Computed values

compound & space group & method & remark & result \\
\hline
Ca₂Cu₆As₅ & C2/m & r2SCAN & - & net spin moment 0.00 μ_B/atom \\
arsenopyrite-type FeAsTe & - & HSE06 & - & calculated min. direct gap 1.62 eV \\
MgZnSnO₄ & Imma & r2SCAN & - & bulk modulus 155 GPa \\
TiPdSi & Pnma & r2SCAN & only rough, in a semimetal & principal plasma energy ratio ħω_p,mid/ħω_p,max 0.92 \\
Ti₄MnRu₃ & P4/mmm & r2SCAN & the magnetic order is undecided & net spin moment 0.13 μ_B/atom \\
BaTe4O9 & C2/c & r2SCAN, averaged at 300 K, over all directions & - & ⟨mh*⟩ 2.87 m₀ \\
LiMnTiO₄ & C2/c & r2SCAN & - & lowest optical phonon frequency at Γ 13 cm^-1 \\
Sc₃CoC₄ & Immm & r2SCAN, from the Fermi surface & - & ⟨ħω_p⟩ 2.27 eV \\
Mg₆IrTl₂ & P6̄2m & r2SCAN & - & shear elastic modulus 29 GPa; Young's modulus (Y) 73 GPa \\
(103) La₂Te surface & Pnma & r2SCAN+rVV10 & - & electron work function 2.97 eV \\
Ag2CO3 & P21/m & r2SCAN+rVV10 & - & bulk modulus 75 GPa \\
orthorhombic silver indium sulfide & - & r2SCAN & - & formation energy per atom -0.57 eV/atom \\
Mg3HgTe4 & P-43m & Boltzmann equation in r2SCAN+rVV10 & - & ratio of coherence conductivity κc to total lattice thermal conductivity κL at 300 K (BTE with the r2SCAN functional) 3.84 %; max-to-min anisotropy ratio of the phonon thermal conductivity at 300 K from r²SCAN BTE calculations 1.00; minimum principal component of κph(300 K) from the BTE at the r²SCAN level 2.26 W m⁻¹ K⁻¹; mean ratio of phonon line width to phonon frequency at 300 K (DFT-BTE, r2SCAN) 1.91 %; average κ_lat (r2SCAN+vdW, 300 K) 2.3 W m⁻¹ K⁻¹ \\
Er₄O₄S₃ & Amm2 & r2SCAN & - & r2SCAN-BTE κl ∥ a at 300 K 7.73 W m⁻¹ K⁻¹; lattice thermal cond. κ_latt ∥ b (T = 300 K, r2SCAN, Boltzmann eq.) 9.78 W m⁻¹ K⁻¹; c-axis κ_lat at 300 K from first-principles Boltzmann transport (r²SCAN) 3.56 W m⁻¹ K⁻¹; MFP below which phonons contribute 50% of κ_lat at 300 K (r²SCAN, BTE) 25.5 nm; isotropic average of the lattice thermal conductivity tensor at 300 K without isotopic disorder (phonon Boltzmann equation, r2SCAN meta-GGA) 7.07 W m⁻¹ K⁻¹; r2SCAN BTE 4ph share of heat-carrying phonon scattering at T = 300 K 5.9 % \\
CdI2-type silicon disulfide & - & AMSET without the carriers' screening of phonons (r2SCAN's bands fitted to HSE06's, with spin-orbit coupling) & - & thermoelectric power from AMSET for 10¹⁹ electrons/cm³ at 900 K -489 μV/K; intrinsic electron–polar-phonon scattering rate at 900 K 176.3 per ps; relative contribution of polar optical phonons to electron scattering in the pure crystal at 900 K 74 %; electrical conductivity at an electron concentration of 10¹⁹ cm⁻³ and 900 K (AMSET) 26 S/cm \\
Mg2HgZn2Se5 & C2 & r2SCAN+rVV10 & - & atomic volume 25.0 Å³ per atom \\